Zr2TiPt3GeSi2 (No. 44) by GGA-PBEsol → volume per atom 18 Å³ per atom
magnesium silver aluminum telluride (Mg2AgAlTe4) (No. 121) by PET-OMAD-S (machine-learned potential) → wavenumber of the lowest-lying optical phonon at the Brillouin zone centre (negative if imaginary) 40.59 1/cm
CdZnGe2Bi4 (I-4) by LDA → bulk modulus B 45 GPa
silver titanium selenide (Ag2TiSe3) (No. 44), on the lattice of Ag2SnSe3 by PBEsol+DMFT → maximum dynamically screened moment of a d shell in the paramagnetic state 0.000 Bohr magnetons, instantaneous d-shell moment (maximum over sites) 1.500 Bohr magnetons
ordered Mg0.5Cd0.5Y (No. 99) by LDA+SOC → density of states within about 0.2 eV of the Fermi energy 1.153 states/eV per atom
intermetallic VPd (No. 51), +1.5% uniaxial strain along [100] by r²SCAN → wavenumber of the lowest-lying optical phonon at the Brillouin zone centre (negative if imaginary) 37.24 1/cm
rubidium potassium calcium hydride (RbKCaH4) (No. 107), +5.4% shear strain between [001] and [100] by RS-DDH → calculated band gap Eg 5.8 eV
AlVO4 (F-43m) by r2SCAN-L → electron effective mass m* 3.59 mₑ
strontium magnesium sulfide (Sr5MgS6) (No. 12), -1.2% uniaxial strain along [010] by r²SCAN → calculated band gap Eg 3.0 eV
CdHgS2 (P-4m2), at 8 GPa by Stillinger-Weber (force field) (remark: without LO-TO splitting) → top zone-centre optical mode 412 1/cm
MgGaAlSeS2Te (P1) by N12 → max. Γ phonon freq. (computed cell) 436.2 1/cm, mixing enthalpy with respect to P1 MgGaAlSe3Te and P1 MgGaAlS3Te 2.897 meV atom⁻¹
SnGeSSe (No. 59), at 1.5 GPa by optB88-vdW → volume per atom 24 Å³ per atom
anatase titanium dioxide (No. 141), +4.5% shear strain between [100] and [001] by AM05 → calculated min. direct gap 2.422 eV; vs lab value: unstrained TiO2 (anatase, I41/amd): smallest direct gap = 3.5 eV
CdSiN2 (No. 122), +2.4% biaxial strain in the (001) plane by r²SCAN → lattice parameter along the a axis 4.916 Å, c-axis length 7.892 Å, density ρ 5.867 g/cm^3, average nearest-neighbor distance 1.893 Å, minimum first-shell distance around Cd 2.312 Å, d_max from Cd to its first coordination shell 2.312 Å
titanium(IV) nitride (No. 220), on the lattice of Zr3N4 by evGW0@r2SCAN → calculated min. direct gap 1.104 eV
intermetallic TaCo2In (No. 225), on the lattice of TaRu2In by HSE06 → density of states within about 0.2 eV of the Fermi energy 0.382 states/eV per atom, spin polarization near the Fermi level -48.90 %, largest atomic spin magnetic moment 1.668 Bohr magnetons
SrCaGa2 (Amm2) by HSE06 (remark: doubtful: it includes the strain energy of another functional's geometry) → heat of formation -0.4 eV/atom
mercuric iodide (No. 36), at 2 GPa by rVV10 → calculated min. direct gap 1.096 eV; vs lab value: HgI2 (P42/nmc) at ambient pressure: band gap = 2.13 eV (300 K)
InGaS2Se (Cmc21), -2.25% uniaxial strain along [010] by SevenNet-0+D3(BJ) (machine-learned potential) → strain energy per atom 1.118 meV atom⁻¹, stress along the uniaxial loading direction (positive for tension) -0.700 GPa
Ba2AgO4 (I4/mmm) by r2SCAN+D4 → heat of formation -1.9 eV/atom
magnesium copper hafnium telluride (MgCu2HfTe4) (No. 121), -2% biaxial strain in the (001) plane by HSE06 → calculated min. direct gap 1.677 eV
ZrPt2S2Se4 (P3m1), +1.5% shear strain between [11-20] and [1-100] by rev-vdW-DF2 → density of states within about 0.2 eV of the Fermi energy 0.125 states/eV per atom
Be2Zn3S4Se (No. 119) by HSE06 → calculated min. direct gap 3.868 eV, hole effective mass (harmonic mean over directions) 0.439 mₑ, arithmetic mean of the Voigt and Reuss shear moduli 43.30 GPa, E_VRH 110.1 GPa, C11 145.4 GPa, C12 31.48 GPa
FeAu2Cu (P4/mmm) by HSE06 → calculated band gap Eg 0.0 eV
intermetallic ZnAg (No. 166) by r²SCAN → density ρ 9.136 g/cm^3, average nearest-neighbor distance 2.771 Å, lattice parameter along the a axis 2.858 Å, c-axis length 13.35 Å, mean distance d_avg of the 12 nearest atoms from the Zn site 2.814 Å
CaHOBr (No. 186) by vdW-DF2 → calculated min. direct gap 4.220 eV
zirconium palladium platinum germanide (Zr4PdPt3Ge4) (No. 215) by GGA-PBEsol → electron effective mass m* 0.92 mₑ
B2AsP (P-4m2) by r²SCAN → elastic Debye temperature θD 850.1 K
Li2BeGeSe4 (I-4) by GGA-PBEsol → C13 36.46 GPa, C33 52.21 GPa, C44 29.63 GPa, ν (Hill average) 0.305, speed of sound (longitudinal, polycrystalline) 4.063 km s⁻¹, polycrystalline transverse sound velocity 2.153 km s⁻¹
hafnium niobium tantalum germanide (Hf3NbTa4Ge4) (No. 38) by MACE-MPA-0 (machine-learned potential) → max. Γ phonon freq. (computed cell) 236.5 1/cm
yttrium titanium germanide (YTi2Ge2) (No. 139) by r²SCAN → volume per atom 19 Å³ per atom
intermetallic MgScCu2 (No. 225) by SevenNet-l3i5 (machine-learned potential) → bulk modulus B 97 GPa